When Sr2GaMnO5F [Pmmm] (+3% shear strain between [100] and [001]) is calculated with PBE (remark: not the ground state), the largest atomic spin magnetic moment is 2.577 μ_B.

When ThZr$_2$O$_6$ [No. 12] is calculated with r2SCAN, the lowest optical phonon frequency at Γ (imaginary shown as negative) is 104.7 cm-1, the mean electronic dielectric constant ε$_∞$ is 4.165 and the n$_∞$ (orientational average) is 2.041.